First-principles data

- Bi2Te2Se (R-3m, #166), ultrathin sheet, 2L: PBE0@PBE calculated band-gap energy 1.21 eV [observed: bulk Bi2Te2Se (R-3m): band gap 0.3 eV]
- cinnabar-type HgSe (P3121), (10-10) surface, 6.2 Å film: MACE-MPA-0 (machine-learned potential) surface energy σ 0.24 J/m2
- BaMg14Ga (Amm2): PBE average DOS within approximately ±0.4 eV of the Fermi level 0.478 states/eV per atom
- CaZrCo4Si4 (C2/m, #12), neutral vacancy on the Co sublattice (site 1 of 2), periodic cell with 30 atoms: r²SCAN average DOS within approximately ±0.4 eV of the Fermi level 0.498 states/eV per atom